Formula  Symmetry  Functional  Shear modulus [GPa]  Young's modulus [GPa]
Ca11Li2Si4S14  P-3m1, no. 164  r2SCAN+rVV10  39  98
BiNdTe  P4/nmm, no. 129  r2SCAN+rVV10  35  88
BeLiSb  F-43m, no. 216  r2SCAN+rVV10  56  128
ZnLaSi3  I4mm, no. 107  PBEsol  27  74
ScCuSrTe3  Cmcm, no. 63  r2SCAN+rVV10  22  58
HgAg4P12  P2_1/c, no. 14  r²SCAN  27  71
Ca3N2  Pbca, no. 61  r²SCAN  42  106
La3Ac4Te8  I4/mmm  r2SCAN+rVV10  24  62
Bi2ZnCs  I4/mmm, no. 139  r²SCAN  11  29
Ni6Fe3S8  R-3m  r²SCAN  40  104
Ir2BaP2  I4/mmm, no. 139  r²SCAN  56  144
OsGeSi  P4mm, no. 99  PBEsol  77  202
Cr3N  C2221  r²SCAN  100  237
KCsAs  R-3m, no. 166  r²SCAN  7  18
Al4Ga4OsRu3  C2, no. 5  r²SCAN  113  283
CsBaCuO2  Pnma  r2SCAN+U  19  49